Calculated properties

amorphous mixed oxide of indium, gallium and zinc in the atomic proportions 1:1:4, O atom (bonded to 1 In and 3 Zn; 2.68 Å from the defect) at an O vacancy with one H 3.6 Å away (charge -1; as H on metal; the missing O was bonded to 2 In and 2 Zn; the metals nearest to the vacant site are In at 1.8 Å, In at 2.1 Å, Zn at 2.3 Å, Zn at 2.4 Å and In at 3.5 Å); LAK on r2SCAN geometries (remark: such values missed their lab check; a learned potential made the glass; it may ionize in a larger cell; metals trap two of the electrons, and in HSE06 such forms are almost never as stable as charge +1); nuclear quadrupole coupling constant C_Q of ¹⁷O: 1.68 MHz